First-principles data

a free-standing (001) film of 6 cation layers cut from tetragonal (P42/nmc) ZrO2 (indexed on a 3.6 × 3.6 × 5.2 Å cell, with 1 × (O replaced by NH) on each face per 26 Å² cell) was studied in LDA on r2SCAN+rVV10 geometries (remark: not checked against measurements; the bare film is only metastable), where its substitution energy relative to the clean slab, per O replaced by NH, with NH3 as reactant and H2O as by-product (negative if exothermic) equals 0.992 eV.